Computed values

gas-phase reaction Ge(NMe2)4 + NH3 → Ge(NH2)(NMe2)3 + HNMe2 by PBE0-D3(BJ) -> size of the imaginary frequency along the reaction coordinate at the transition state 935 1/cm, internuclear distance of the partially broken N-H bond in the activated complex 1.361 Å, internuclear distance of the partially broken Ge-N bond in the activated complex 2.032 Å, interatomic distance between nitrogen and hydrogen in the transition state, for the bond that forms 1.201 Å, interatomic distance between germanium and nitrogen in the transition state, for the bond that forms 2.148 Å
gas-phase reaction Lu(NMe2)3 → LuH(NMe2)2 + MeN=CH2 by PBE0-D3(BJ) -> size of the imaginary frequency along the reaction coordinate at the transition state 281 1/cm, internuclear distance of the partially broken C-H bond in the activated complex 2.058 Å, internuclear distance of the partially broken Lu-N bond in the activated complex 2.323 Å, interatomic distance between lutetium and hydrogen in the transition state, for the bond that forms 2.036 Å
gas-phase reaction Al(iPr-amd)Cl2 → Al(CH3)Cl2 + CH3CH(CH3)NC(CH3)NCHCH3, iPr-amd: N,N'-diisopropylacetamidinate by PBE0-D3(BJ) (remark: a bond opens before this saddle, over an unknown barrier) -> size of the transition state's single imaginary frequency 419 1/cm, C–C distance at the transition state (breaking bond) 2.007 Å, aluminum-nitrogen distance in the activated complex (bond being broken) 2.986 Å, Al-C separation at the saddle point for the nascent bond 2.101 Å
gas-phase reaction Ru(hfac)2 + H2O → Ru(OH)(hfac) + Hhfac, hfac: hexafluoroacetylacetonato by PBE0-D3(BJ) -> size of the imaginary frequency along the reaction coordinate at the transition state 895 1/cm, internuclear distance of the partially broken O-H bond in the activated complex 1.383 Å, internuclear distance of the partially broken Ru-O bond in the activated complex 2.093 Å, interatomic distance between oxygen and hydrogen in the transition state, for the bond that forms 1.099 Å, interatomic distance between ruthenium and oxygen in the transition state, for the bond that forms 2.003 Å
the gas-phase reaction Mg(OEt)2 → MgH(OEt) + MeCHO by PBE0-D3(BJ) -> size of the imaginary frequency along the reaction coordinate at the transition state 202 1/cm, internuclear distance of the partially broken C-H bond in the activated complex 2.210 Å, internuclear distance of the partially broken Mg-O bond in the activated complex 2.050 Å, interatomic distance between magnesium and hydrogen in the transition state, for the bond that forms 1.766 Å
gas-phase reaction Al(nPr)Cl2 → AlHCl2 + propene by PBE0-D3(BJ) -> size of the imaginary frequency along the reaction coordinate at the transition state 661 1/cm, internuclear distance of the partially broken C-H bond in the activated complex 1.736 Å, internuclear distance of the partially broken Al-C bond in the activated complex 2.065 Å, interatomic distance between aluminum and hydrogen in the transition state, for the bond that forms 1.654 Å
gas-phase reaction Al(NEt2)3 + H2O → Al(NEt2)2(OH) + HNEt2 by PBE0-D3(BJ) -> size of the imaginary frequency along the reaction coordinate at the transition state 402 1/cm, internuclear distance of the partially broken O-H bond in the activated complex 1.079 Å, internuclear distance of the partially broken Al-N bond in the activated complex 1.906 Å, interatomic distance between nitrogen and hydrogen in the transition state, for the bond that forms 1.555 Å, interatomic distance between aluminum and oxygen in the transition state, for the bond that forms 1.947 Å
the gas-phase reaction HfCp2(OiPr)2 → HfCp2H(OiPr) + Me2CO by PBE0-D3(BJ) -> size of the imaginary frequency along the reaction coordinate at the transition state 240 1/cm, internuclear distance of the partially broken C-H bond in the activated complex 1.734 Å, internuclear distance of the partially broken Hf-O bond in the activated complex 2.761 Å, interatomic distance between hafnium and hydrogen in the transition state, for the bond that forms 1.888 Å
gas-phase reaction BH3 + H2S → BH2(SH) + H2 by PBE0-D3(BJ) -> size of the imaginary frequency along the reaction coordinate at the transition state 728 1/cm, internuclear distance of the partially broken S-H bond in the activated complex 1.566 Å, internuclear distance of the partially broken B-H bond in the activated complex 1.264 Å, rTS(H-H, forming) 1.174 Å, interatomic distance between boron and sulfur in the transition state, for the bond that forms 2.049 Å
gas-phase reaction P(OtBu)3 + H2O → P(OH)(OtBu)2 + tBuOH by PBE0-D3(BJ) -> size of the imaginary frequency along the reaction coordinate at the transition state 217 1/cm, internuclear distance of the partially broken O-H bond in the activated complex 1.484 Å, internuclear distance of the partially broken P-O bond in the activated complex 2.178 Å, interatomic distance between oxygen and hydrogen in the transition state, for the bond that forms 1.023 Å, interatomic distance between phosphorus and oxygen in the transition state, for the bond that forms 2.067 Å
the gas-phase reaction Hf(iBu)(OMe)3 → HfH(OMe)3 + Me2C=CH2 by PBE0-D3(BJ) -> size of the imaginary frequency along the reaction coordinate at the transition state 392 1/cm, internuclear distance of the partially broken C-H bond in the activated complex 1.735 Å, internuclear distance of the partially broken Hf-C bond in the activated complex 2.459 Å, interatomic distance between hafnium and hydrogen in the transition state, for the bond that forms 1.900 Å
gas-phase reaction Ta(NMe2)5 + H2 → TaH(NMe2)4 + HNMe2 by PBE0-D3(BJ) -> size of the imaginary frequency along the reaction coordinate at the transition state 1041 1/cm, H-H distance of the breaking bond at the TS 0.958 Å, internuclear distance of the partially broken Ta-N bond in the activated complex 2.225 Å, interatomic distance between nitrogen and hydrogen in the transition state, for the bond that forms 1.446 Å, interatomic distance between tantalum and hydrogen in the transition state, for the bond that forms 2.055 Å
gas-phase reaction Hf(NMe2)3(NEt2) → HfH(NMe2)3 + EtN=CHMe by PBE0-D3(BJ) -> size of the imaginary frequency along the reaction coordinate at the transition state 207 1/cm, internuclear distance of the partially broken C-H bond in the activated complex 2.148 Å, internuclear distance of the partially broken Hf-N bond in the activated complex 2.383 Å, interatomic distance between hafnium and hydrogen in the transition state, for the bond that forms 1.945 Å
gas-phase reaction Al(N(CH3)2)2(hfac) → Al(CH3NCH2)(hfac) + HN(CH3)2, hfac: hexafluoroacetylacetonate by PBE0-D3(BJ) -> size of the transition state's single imaginary frequency 1141 1/cm, carbon-hydrogen distance in the activated complex (bond being broken) 1.65 Å, aluminum-nitrogen distance in the activated complex (bond being broken) 1.912 Å, N-H separation at the saddle point for the nascent bond 1.205 Å
gas-phase reaction GeCl3(OtBu) → GeCl3(OH) + Me2C=CH2 by PBE0-D3(BJ) -> size of the imaginary frequency along the reaction coordinate at the transition state 963 1/cm, internuclear distance of the partially broken C-H bond in the activated complex 1.209 Å, internuclear distance of the partially broken O-C bond in the activated complex 2.320 Å, interatomic distance between oxygen and hydrogen in the transition state, for the bond that forms 1.511 Å
gas-phase reaction SiCl3OCH(CH2N(CH3)2)(CH3) → CH3N(CH3)CH2C(CH3)O + SiHCl3 by PBE0-D3(BJ) -> size of the transition state's single imaginary frequency 391 1/cm, carbon-hydrogen distance in the activated complex (bond being broken) 1.807 Å, silicon-oxygen distance in the activated complex (bond being broken) 1.992 Å, Si-H separation at the saddle point for the nascent bond 1.566 Å
gas-phase reaction Mo(CH2CHCH2)4 → Mo(CH2CHCH2)2(CH2CHCH) + CH3CHCH2 by PBE0-D3(BJ) -> size of the transition state's single imaginary frequency 533 1/cm, carbon-hydrogen distance in the activated complex (bond being broken) 1.806 Å, molybdenum-carbon distance in the activated complex (bond being broken) 2.445 Å, C-H separation at the saddle point for the nascent bond 1.227 Å
gas-phase reaction Hf(OMe)3(OEt) → Hf(OH)(OMe)3 + C2H4 by PBE0-D3(BJ) -> size of the imaginary frequency along the reaction coordinate at the transition state 1984 1/cm, internuclear distance of the partially broken C-H bond in the activated complex 1.406 Å, internuclear distance of the partially broken O-C bond in the activated complex 1.860 Å, interatomic distance between oxygen and hydrogen in the transition state, for the bond that forms 1.251 Å
the gas-phase reaction ZnI2 + HF → ZnFI + HI by PBE0-D3(BJ) -> size of the imaginary frequency along the reaction coordinate at the transition state 164 1/cm, internuclear distance of the partially broken F-H bond in the activated complex 1.647 Å, internuclear distance of the partially broken Zn-I bond in the activated complex 2.901 Å, interatomic distance between iodine and hydrogen in the transition state, for the bond that forms 1.673 Å, interatomic distance between zinc and fluorine in the transition state, for the bond that forms 1.808 Å
gas-phase reaction TaH5 + H2S → TaH4(SH) + H2 by PBE0-D3(BJ) -> size of the imaginary frequency along the reaction coordinate at the transition state 689 1/cm, internuclear distance of the partially broken S-H bond in the activated complex 1.571 Å, internuclear distance of the partially broken Ta-H bond in the activated complex 1.867 Å, rTS(H-H, forming) 1.131 Å, interatomic distance between tantalum and sulfur in the transition state, for the bond that forms 2.601 Å
gas-phase reaction AlH2(NEtMe) → AlH3 + MeN=CHMe by PBE0-D3(BJ) -> size of the imaginary frequency along the reaction coordinate at the transition state 527 1/cm, internuclear distance of the partially broken C-H bond in the activated complex 1.823 Å, internuclear distance of the partially broken Al-N bond in the activated complex 1.983 Å, interatomic distance between aluminum and hydrogen in the transition state, for the bond that forms 1.691 Å
gas-phase reaction B(NHtBu)3 → B(NH2)(NHtBu)2 + Me2C=CH2 by PBE0-D3(BJ) -> size of the imaginary frequency along the reaction coordinate at the transition state 983 1/cm, internuclear distance of the partially broken C-H bond in the activated complex 1.720 Å, internuclear distance of the partially broken N-C bond in the activated complex 1.578 Å, interatomic distance between nitrogen and hydrogen in the transition state, for the bond that forms 1.133 Å
gas-phase reaction GaMe2(NHMe) → GaHMe2 + HN=CH2 by PBE0-D3(BJ) -> size of the imaginary frequency along the reaction coordinate at the transition state 491 1/cm, internuclear distance of the partially broken C-H bond in the activated complex 1.780 Å, internuclear distance of the partially broken Ga-N bond in the activated complex 2.117 Å, interatomic distance between gallium and hydrogen in the transition state, for the bond that forms 1.685 Å
the gas-phase reaction Al(CH2CHCH2)(N(CH3)2)2 → AlH(CH2CHCH2)(N(CH3)2) + CH3NCH2 by PBE0-D3(BJ) -> size of the transition state's single imaginary frequency 535 1/cm, carbon-hydrogen distance in the activated complex (bond being broken) 1.741 Å, aluminum-nitrogen distance in the activated complex (bond being broken) 1.999 Å, Al-H separation at the saddle point for the nascent bond 1.707 Å
the gas-phase reaction BCl2(NHEt) → BHCl2 + HN=CHMe by PBE0-D3(BJ) -> size of the imaginary frequency along the reaction coordinate at the transition state 374 1/cm, internuclear distance of the partially broken C-H bond in the activated complex 1.829 Å, internuclear distance of the partially broken B-N bond in the activated complex 1.604 Å, interatomic distance between boron and hydrogen in the transition state, for the bond that forms 1.258 Å
gas-phase reaction BiH2(vinyl) → BiH3 + C2H2 by ωB97M-V -> size of the imaginary frequency along the reaction coordinate at the transition state 1164 1/cm, internuclear distance of the partially broken C-H bond in the activated complex 1.382 Å, internuclear distance of the partially broken Bi-C bond in the activated complex 2.898 Å, interatomic distance between bismuth and hydrogen in the transition state, for the bond that forms 2.009 Å
gas-phase reaction AlEt3 + HF → AlEt2F + C2H6 by PBE0-D3(BJ) -> size of the imaginary frequency along the reaction coordinate at the transition state 302 1/cm, internuclear distance of the partially broken F-H bond in the activated complex 1.012 Å, internuclear distance of the partially broken Al-C bond in the activated complex 2.061 Å, interatomic distance between carbon and hydrogen in the transition state, for the bond that forms 1.684 Å, interatomic distance between aluminum and fluorine in the transition state, for the bond that forms 2.038 Å
gas-phase reaction SnH3(tBu) → SnH4 + Me2C=CH2 by PBE0-D3(BJ) -> size of the imaginary frequency along the reaction coordinate at the transition state 1130 1/cm, internuclear distance of the partially broken C-H bond in the activated complex 1.727 Å, internuclear distance of the partially broken Sn-C bond in the activated complex 2.430 Å, interatomic distance between tin and hydrogen in the transition state, for the bond that forms 1.955 Å
gas-phase reaction Ta(vinyl)Cl4 → TaHCl4 + C2H2 by PBE0-D3(BJ) -> size of the imaginary frequency along the reaction coordinate at the transition state 234 1/cm, internuclear distance of the partially broken C-H bond in the activated complex 1.876 Å, internuclear distance of the partially broken Ta-C bond in the activated complex 2.528 Å, interatomic distance between tantalum and hydrogen in the transition state, for the bond that forms 1.752 Å
gas-phase reaction W(OtBu)6 → W(OH)(OtBu)5 + Me2C=CH2 by ωB97M-V -> size of the imaginary frequency along the reaction coordinate at the transition state 511 1/cm, internuclear distance of the partially broken C-H bond in the activated complex 1.178 Å, internuclear distance of the partially broken O-C bond in the activated complex 2.695 Å, interatomic distance between oxygen and hydrogen in the transition state, for the bond that forms 1.643 Å
gas-phase reaction Ga(tBu)3 + HF → Ga(tBu)2F + isobutane by PBE0-D3(BJ) -> size of the imaginary frequency along the reaction coordinate at the transition state 760 1/cm, internuclear distance of the partially broken F-H bond in the activated complex 1.107 Å, internuclear distance of the partially broken Ga-C bond in the activated complex 2.225 Å, interatomic distance between carbon and hydrogen in the transition state, for the bond that forms 1.504 Å, interatomic distance between gallium and fluorine in the transition state, for the bond that forms 2.135 Å
the gas-phase reaction Al(CH3CH(CH2)CH3)Br2 → AlHBr2 + CH3C(CH2)CH3 by PBE0-D3(BJ) -> size of the transition state's single imaginary frequency 651 1/cm, carbon-hydrogen distance in the activated complex (bond being broken) 1.735 Å, aluminum-carbon distance in the activated complex (bond being broken) 2.046 Å, Al-H separation at the saddle point for the nascent bond 1.652 Å